First-principles data

Crystal, Space group, Theory, net spin moment [μ_B/atom]
LiLaTe2, Fm-3m, GGA-PBE, 0.00
Ba3Mg2Cd4Zn6, I4/mmm, r²SCAN, 0.00
KAg3S2, C2/m, r²SCAN, 0.00
nickel diphosphide (NiP2), I4/mmm, r²SCAN, 0.00